| compound | system | method | result |
|---|---|---|---|
| the sixth transition state in the aqueous oxidation of the Ga-As bond of GaCl2(H2O)-AsH2 (a cluster model of GaAs) by Br2 | 3 further explicit waters, etchant at 1 mol/L, multistep oxidation; at this point: As-Br forms and H transfer | ωB97M-V/SMD//B3LYP-D4 | Ga-As Wiberg bond order (bond to the leaving group) 0.69; intrinsic atomic orbital charge on the central Ga 0.62 e; intrinsic atomic orbital charge on the leaving As 0.82 e |
| first intermediate in the cleavage of the Ga–As bond of the GaAs cluster model Ga(OH)2(H2O)-AsH2 by HF in aqueous solution | 3 further explicit waters, etchant at 1 mol/L, a path on which the metal first binds the new group; at this point: with the bond whole and a new group other than water on the metal | ωB97M-V/SMD//B3LYP-D4 | Ga-As Wiberg bond order (bond to the leaving group) 0.98; intrinsic atomic orbital charge on the central Ga 1.11 e; intrinsic atomic orbital charge on the leaving As -0.12 e; Ga-F Wiberg bond order (new bond) 0.55 |
| the first transition state in the aqueous cleavage of the Ga-As bond of Ga(OH)2(H2O)-AsH2 (a cluster model of GaAs) by water | 1 further explicit water, in pure water, hydrolysis; at this point: 3 H transfers | ωB97M-V/SMD//B3LYP-D4 | Ga-As Wiberg bond order (bond to the leaving group) 0.77; intrinsic atomic orbital charge on the central Ga 1.14 e; intrinsic atomic orbital charge on the leaving As 0.07 e |
| the second intermediate in the aqueous cleavage of the Ga-As bond of GaCl2(H2O)-AsH2 (a cluster model of GaAs) by HF | 3 further explicit waters, etchant at 1 mol/L, a path on which the metal first binds the new group; at this point: with the bond whole and a new group other than water on the metal | ωB97M-V/SMD//B3LYP-D4 | Ga-As Wiberg bond order (bond to the leaving group) 0.53; intrinsic atomic orbital charge on the central Ga 0.93 e; intrinsic atomic orbital charge on the leaving As 0.34 e; Ga-F Wiberg bond order (new bond) 0.48 |
| the second transition state in the aqueous oxidation of the Ga-As bond of Ga(OH)2(H2O)-AsH2 (a cluster model of GaAs) by H2O2 | 3 further explicit waters, etchant at 1 mol/L, multistep oxidation; at this point: 2 H transfers | ωB97M-V/SMD//B3LYP-D4 | Ga-As Wiberg bond order (bond to the leaving group) 0.68; intrinsic atomic orbital charge on the central Ga 1.18 e; intrinsic atomic orbital charge on the leaving As 0.84 e |
| the first transition state in the aqueous cleavage of the Ga-As bond of Ga(OH)2(H2O)-AsH2 (a cluster model of GaAs) by OH⁻ | 1 further explicit water, etchant at 1 mol/L, hydrolysis; at this point: Ga-O forms and Ga-As breaks | ωB97M-V/SMD//B3LYP-D4 | Ga-As Wiberg bond order (bond to the leaving group) 0.17; intrinsic atomic orbital charge on the central Ga 1.30 e; intrinsic atomic orbital charge on the leaving As -0.67 e; Ga-O Wiberg bond order (forming bond) 0.38 |
| GaAs model cluster Ga(OH)2(H2O)-AsH2 at the second intermediate of its gallium–arsenic bond cleavage by HBr in aqueous medium | 3 further explicit waters, etchant at 1 mol/L, its parts already together, a path on which the metal first binds the new group; at this point: with the bond whole and a new group other than water on the metal | ωB97M-V/SMD//B3LYP-D4 | Ga-As Wiberg bond order (bond to the leaving group) 0.71; intrinsic atomic orbital charge on the central Ga 0.97 e; intrinsic atomic orbital charge on the leaving As 0.42 e; Ga-Br Wiberg bond order (new bond) 0.89 |
| second intermediate in the aqueous oxidation of the Ga-As bond of Ga(OH)2(H2O)-AsH2 (a cluster model of GaAs) by Br2 | 3 further explicit waters, etchant at 1 mol/L, multistep oxidation; at this point: with the bond whole and no new group other than water on the metal after the oxidant has split | ωB97M-V/SMD//B3LYP-D4 | Ga-As Wiberg bond order (bond to the leaving group) 0.64; intrinsic atomic orbital charge on the central Ga 1.21 e; intrinsic atomic orbital charge on the leaving As 0.51 e |
| third transition state in the aqueous oxidation of the Ga-As bond of Ga(OH)2(H2O)-AsH2 (a cluster model of GaAs) by H2O2 | 4 further explicit waters, etchant at 1 mol/L, multistep oxidation; at this point: Ga-O forms and Ga-As breaks | ωB97M-V/SMD//B3LYP-D4 | Ga-As Wiberg bond order (bond to the leaving group) 0.62; intrinsic atomic orbital charge on the central Ga 1.16 e; intrinsic atomic orbital charge on the leaving As 0.84 e; Ga-O Wiberg bond order (forming bond) 0.10 |
| TS3 structure on the Ga–As cleavage pathway of Ga(OH)2(H2O)-AsH2 (a molecular model of GaAs) reacting with H3PO4 in water | 2 further explicit waters, etchant at 1 mol/L, a path on which the metal first binds the new group; at this point: Ga-As breaks | ωB97M-V/SMD//B3LYP-D4 | Ga-As Wiberg bond order (bond to the leaving group) 0.23; intrinsic atomic orbital charge on the central Ga 1.31 e; intrinsic atomic orbital charge on the leaving As 0.20 e |
| GaAs model cluster Ga(OH)2(H2O)-AsH2 at the second intermediate of its gallium–arsenic bond cleavage by H3PO4 in aqueous medium | 6 further explicit waters, etchant at 1 mol/L, a path on which the metal first binds the new group; at this point: with the bond whole and a new group other than water on the metal | ωB97M-V/SMD//B3LYP-D4 | Ga-As Wiberg bond order (bond to the leaving group) 0.69; intrinsic atomic orbital charge on the central Ga 1.15 e; intrinsic atomic orbital charge on the leaving As 0.40 e |
| the second transition state in the aqueous cleavage of the Ga-As bond of Ga(OH)2(H2O)-AsH2 (a cluster model of GaAs) by acetic acid | 3 further explicit waters, etchant at 1 mol/L, a path on which the metal first binds the new group; at this point: Ga-O forms and H transfer | ωB97M-V/SMD//B3LYP-D4 | Ga-As Wiberg bond order (bond to the leaving group) 0.68; intrinsic atomic orbital charge on the central Ga 1.18 e; intrinsic atomic orbital charge on the leaving As 0.40 e; Ga-O Wiberg bond order (forming bond) 0.07 |
| intermediate in the aqueous cleavage of the Ga-As bond of Ga(OH)2(H2O)-AsH2 (a cluster model of GaAs) by water | 2 further explicit waters, in pure water, hydrolysis; at this point: with the bond whole and no new group other than water on the metal | ωB97M-V/SMD//B3LYP-D4 | Ga-As Wiberg bond order (bond to the leaving group) 0.67; intrinsic atomic orbital charge on the central Ga 1.21 e; intrinsic atomic orbital charge on the leaving As 0.39 e |